DFT results

PdNi3Si4 [Pm] / r²SCAN / shortest Ni–neighbor distance in the first coordination shell: 2.235 Å / longest Ni–X distance (X = first-shell neighbor): 2.772 Å
Fe3Ni2 [C2/m] / PBEsol / shortest Ni–neighbor distance in the first coordination shell: 2.397 Å / longest Ni–X distance (X = first-shell neighbor): 2.807 Å
Ta3NiSi4 [Pm] / PBEsol / shortest Ni–neighbor distance in the first coordination shell: 2.222 Å / longest Ni–X distance (X = first-shell neighbor): 2.815 Å
Y3NiAlS7 [P63], +2% biaxial strain in the (0001) plane, other dimensions held / PBE (remark: not the ground state; doubtful) / shortest Ni–neighbor distance in the first coordination shell: 2.437 Å / longest Ni–X distance (X = first-shell neighbor): 2.464 Å
NiSbTe4 [P2/m] / PBE+D3(BJ) / shortest Ni–neighbor distance in the first coordination shell: 2.629 Å / longest Ni–X distance (X = first-shell neighbor): 2.644 Å
NiAl2 [P21/m] / PBE / shortest Ni–neighbor distance in the first coordination shell: 2.488 Å / longest Ni–X distance (X = first-shell neighbor): 2.933 Å
Co3NiCu4 [C2] / PBEsol / shortest Ni–neighbor distance in the first coordination shell: 2.438 Å / longest Ni–X distance (X = first-shell neighbor): 2.504 Å
NiPt3Si4 [Pm] / PBE / shortest Ni–neighbor distance in the first coordination shell: 2.364 Å / longest Ni–X distance (X = first-shell neighbor): 2.879 Å
IrPt2NiSi4 [Pm] / LDA / shortest Ni–neighbor distance in the first coordination shell: 2.332 Å / longest Ni–X distance (X = first-shell neighbor): 2.857 Å
Pd2Ni6Ge7Si [Pm] / r²SCAN / shortest Ni–neighbor distance in the first coordination shell: 2.233 Å / longest Ni–X distance (X = first-shell neighbor): 2.899 Å
Pd2Ni2AuIn5 [Pm] / PBEsol / shortest Ni–neighbor distance in the first coordination shell: 2.608 Å / longest Ni–X distance (X = first-shell neighbor): 3.180 Å
PtNiGeSi [P21] / PBE / shortest Ni–neighbor distance in the first coordination shell: 2.405 Å / longest Ni–X distance (X = first-shell neighbor): 3.014 Å
CoNiCuSn [P21/m] / PBE / shortest Ni–neighbor distance in the first coordination shell: 2.546 Å / longest Ni–X distance (X = first-shell neighbor): 2.945 Å
Ni3Al4 [C2/m] / PBEsol / shortest Ni–neighbor distance in the first coordination shell: 2.375 Å / longest Ni–X distance (X = first-shell neighbor): 2.491 Å
Ag5NiSn2 [Pm] / PBEsol / shortest Ni–neighbor distance in the first coordination shell: 2.706 Å / longest Ni–X distance (X = first-shell neighbor): 3.012 Å
FeCo2Ni3 [C2/m] / PBEsol / shortest Ni–neighbor distance in the first coordination shell: 2.433 Å / longest Ni–X distance (X = first-shell neighbor): 2.492 Å
Ni8GeSi7 [Cm] / PBEsol / shortest Ni–neighbor distance in the first coordination shell: 2.253 Å / longest Ni–X distance (X = first-shell neighbor): 2.718 Å
PdCo2Ni [P21/m] / PBEsol / shortest Ni–neighbor distance in the first coordination shell: 2.472 Å / longest Ni–X distance (X = first-shell neighbor): 2.654 Å
CoNi3Ge2Si2 [Pm] / PBEsol / shortest Ni–neighbor distance in the first coordination shell: 2.282 Å / longest Ni–X distance (X = first-shell neighbor): 2.857 Å
RuPtNi2Ge4 [Pm] / PBEsol / shortest Ni–neighbor distance in the first coordination shell: 2.405 Å / longest Ni–X distance (X = first-shell neighbor): 2.988 Å
Ni3GeSi2 [Pm] / r²SCAN / shortest Ni–neighbor distance in the first coordination shell: 2.297 Å / longest Ni–X distance (X = first-shell neighbor): 2.745 Å
Ni8SiGe7 [Pm] / PBEsol / shortest Ni–neighbor distance in the first coordination shell: 2.266 Å / longest Ni–X distance (X = first-shell neighbor): 2.846 Å
CuNi2O3 [C2/m] / PBEsol / shortest Ni–neighbor distance in the first coordination shell: 1.977 Å / longest Ni–X distance (X = first-shell neighbor): 2.129 Å
Fe3CoNi2 [C2/m] / PBE / shortest Ni–neighbor distance in the first coordination shell: 2.493 Å / longest Ni–X distance (X = first-shell neighbor): 2.561 Å